Computed values

orthorhombic yttrium cobalt gallium carbide (YCo2GaC) [Cmcm] by r²SCAN => log moment slope with log volume 7.44, hydrostatic bulk modulus 140 GPa